Computed values

r²SCAN+rVV10 gives the (100) surface of Zr2Co2Sn in Cmmm (7.8 Å film) a WF of 3.99 eV.

r²SCAN gives a Co dopant on a Pd site (Co_Pd) in Ni4PdV in F-43m (1 in 4) (remark: doubtful) an electronic density of states near the Fermi level (within about 0.4 eV) of 0.941 states/eV per atom, a spin polarization near E_F of -35.18 %, a total magnetic moment per cell of 4.083 Bohr magnetons and a max. atomic spin moment m_s of 1.967 Bohr magnetons.

HSE predicts that Ga3Cu8Ca3 in P-1 has an electronic density of states near the Fermi level (within about 0.4 eV) of 0.333 states/eV per atom.

r²SCAN+D3(BJ)-ATM gives the Ga2Sr2Ge(010) surface in C2/m (8.4 Å film) a WF of 3.31 eV.

GGA-PBEsol predicts that Cl substituting for Se in PbSe2 in I4/mcm (1 in 16) has a ΔE_sub of -0.39 eV.

HISS gives LaOsGe3 in I4mm an electronic density of states near the Fermi level (within about 0.4 eV) of 0.280 states/eV per atom.

r²SCAN gives In2Al2BAs4P in Cm an average electron effective mass of 0.38 m_e.

HSE gives a neutral Si vacancy in Hf2NiSi2 in P4/mbm (30-atom cell, from the pure elements) (remark: doubtful: it includes the strain energy of another functional's geometry) a defect formation enthalpy ΔH_f of 2.63 eV.